Task: estimate the PBEsol0 result for rhombohedral BiFeO3 (R3c) (-3% biaxial strain in the (0001) plane) (remark: without LO-TO splitting).
Answer: ω_max(Γ) 735 cm-1
Experimentally, unstrained BiFeO3 (rhombohedral R3c) has a highest zone-centre phonon of 525 cm⁻¹ (bulk sample, E mode, Raman spectroscopy).

Q: What does RPA@r²SCAN give for MgHgSe2 (R-3m)?
A: The ΔEf is -0.78 eV/atom.

Q: What does RS-DDH give for K2Se (Fdd2)?
A: The calculated lowest direct band-gap energy E_dir is 3.858 eV.

Task: estimate the GGA-PBEsol result for InGaB2N4 (Amm2) (under uniaxial strain of +2.4% in the [010] direction).
Answer: cell volume per atom 9.3 Å^3/atom

Q: What does rVV10 give for TiNbMoZn (P4mm) (under uniaxial strain of -1% in the [001] direction)?
A: The cell volume per atom is 16.4 Å^3/atom.

Q: What does PET-OMat-S (machine-learned potential) give for hexagonal Gd2O3 (P-3m1) (biaxially strained by -3.6% in the (10-10) plane)?
A: The lowest zone-centre optic mode frequency (negative when imaginary) is 105.2 cm-1.

Q: What does r²SCAN give for ZnSnP2 (P-4m2) (-0.8% biaxial strain in the (001) plane)?
A: The unit-cell edge length a is 3.970 Å, the c is 5.675 Å, the mass density is 4.567 g/cm³, the average nearest-neighbor distance is 2.405 Å, the shortest Sn nearest-neighbour distance is 2.516 Å and the longest Sn bond length in the first coordination shell is 2.516 Å.
In experiments on unstrained ZnSnP2 (chalcopyrite, I-42d), the density is 4.527 g/cm³ (X-ray).

Task: estimate the vdW-DF-cx result for BaSiF6 (Fm-3m) (remark: without LO-TO splitting).
Answer: ω_max(Γ) 709 cm-1

Task: estimate the DFT-LDA result for MoNiSi2 (P4/nmm) (remark: doubtful: it includes the strain energy of another functional's geometry).
Answer: ΔEf -0.56 eV/atom

Q: What does GGA-PBEsol give for CuAlTe2 (R3m) (under uniaxial strain of +1.5% in the [1-100] direction) (remark: without LO-TO splitting)?
A: The ω_max(Γ) is 360 cm-1.

Task: estimate the r²SCAN result for MgCd4Te5 (I-4m2) (biaxially strained by -1% in the (001) plane) (remark: without LO-TO splitting).
Answer: ω_max(Γ) 273 cm-1

Task: estimate the r²SCAN+D3(BJ) result for Mg2GaPN4 (Pmn2_1) (biaxially strained by -1.6% in the (001) plane).
Answer: calculated lowest direct band-gap energy E_dir 3.412 eV

Task: estimate the DFT-LDA result for CsRbNa4Cu2S4 (Cmmm).
Answer: conduction-band effective mass 0.33 m_0

Task: estimate the r²SCAN result for HfSnO4 (Cmmm) (pressurized to 6 GPa).
Answer: unit-cell edge length a 6.698 Å, lattice parameter b 6.751 Å, c 3.180 Å, mass density 8.341 g/cm³, average nearest-neighbor distance 2.050 Å and shortest Sn nearest-neighbour distance 2.041 Å

Task: estimate the GGA-PBEsol result for CaAlNbIr2 (I-4m2) (remark: without LO-TO splitting).
Answer: ω_max(Γ) 331 cm-1

Task: estimate the SCAN result for VO3 (P6_322) (remark: doubtful: the run may have ended in a false, metastable or unconverged electronic or spin state).
Answer: density of electronic states g(E) within roughly 0.2 eV on either side of the Fermi level 0.872 states/eV per atom and largest single-site spin moment (m_max) 0.000 μB

Task: estimate the MACE-MPA-0 (machine-learned potential) result for Cd2Be2S3Se (R3m) (under uniaxial strain of -1.5% in the [1-100] direction).
Answer: E_strained − E_unstrained 0.935 meV/atom and uniaxial stress (tension positive) -0.957 GPa

Q: What does PET-OMAD-S (machine-learned potential) give for Ba2Sr2Mg4Si3Ge (I4mm) (remark: without LO-TO splitting)?
A: The ω_max(Γ) is 281 cm-1.

Task: estimate the DFT-LDA result for LiVF6 (Fm-3m).
Answer: cell volume per atom 12.6 Å^3/atom

Q: What does DFT-LDA give for GaBP2 (P3m1)?
A: The hole effective mass (harmonic mean over directions) is 0.313 m_0.

Q: What does PET-OMat-S+D3(BJ) (machine-learned potential) give for Ca5Se4Te (Immm)?
A: The ΔEf is -2.00 eV/atom.

Task: estimate the r²SCAN+D3(BJ) result for Cu2VS4 (P-42m) (biaxially strained by +2.4% in the (001) plane).
Answer: cell volume per atom 20.7 Å^3/atom

Q: What does r²SCAN give for MgZn3Se4 (Pm) (remark: without LO-TO splitting)?
A: The ω_max(Γ) is 303 cm-1.

Q: What does HISS give for PdAuSb2 (P-3m1)?
A: The cell volume per atom is 21.9 Å^3/atom.